(0001) surface of β-Si3N4 bearing 6.0 NH2 and 6.0 NH per square nanometer, gain peak (mostly the antisymmetric N-H stretch of weakly hydrogen-bonded NH2 bonded to Hf and Si) in the infrared difference spectrum (after less before, reacting groups only, field normal to the surface, 20 cm-1 line width) of the step N-H* + Hf(NMe2)4 → N-Hf(NMe2)3* + HNMe2, 1.5 nm² cell
functional: r2SCAN+rVV10
remark: not checked against measurements; the product may have lower forms
IR intensity gain per cell, expressed as a single line of equal peak height: 11 km/mol

OH-terminated α-cristobalite SiO2(101) with 4.9 single Si-OH groups per nm², gain peak (mostly the O-H stretch of OH bonded to Hf and Si) in the infrared difference spectrum (after less before, reacting groups only, field normal to the surface, 20 cm-1 line width) of the step Hf-O-H* + Hf(NMe2)4 → Hf-O-Hf(NMe2)3* + HNMe2 (earlier: HfCl4 binds at O-H and loses Cl as HCl, then H2O replaces the grafted group's Cl with OH, releasing HCl (three times)), 1.6 nm² cell
functional: r2SCAN+rVV10
remark: not checked against measurements; the product may have lower forms
IR intensity gain per cell, expressed as a single line of equal peak height: 17 km/mol

a-InGaZnO4 with 6.9 surface OH sites per nm², gain peak (mostly the O-H stretch of OH bonded to Ga and In) in the infrared difference spectrum (after less before, reacting groups only, field normal to the surface, 20 cm-1 line width) of the step O-SiH2(NHtBu)* + H2O → O-SiH2(OH)* + tBuNH2 (earlier: SiH2(NHtBu)2 binds at O-H and loses NHtBu as tBuNH2), 1.2 nm² cell
functional: r2SCAN+rVV10
remark: not checked against measurements; one small patch, and a learned potential made the glass; the product may have lower forms
IR intensity gain per cell, expressed as a single line of equal peak height: 16 km/mol